DFT results

## Sc2InGaO6 (R3), R3 ordered phase, 100% dissimilar pairs
PBE0 results
calculated VBM–CBM gap: 5.34 eV

## Y6ScInN8 (C2/m)
mBJ results
hole eff. mass (directional harmonic avg.): 0.712 mₑ

## Sr2ScS3F (I4mm), at a pressure of 1.5 GPa
PBE results
remark: doubtful
hole eff. mass (directional harmonic avg.): 0.558 mₑ

## HfNb5N6 (C2/m), -3.6% uniaxial strain along [100], other dimensions held
r2SCAN results
average nearest-neighbor distance: 2.159 Å
minimum first-shell coordination distance d_min of N: 2.135 Å
longest center-to-vertex distance in the N coordination polyhedron: 2.345 Å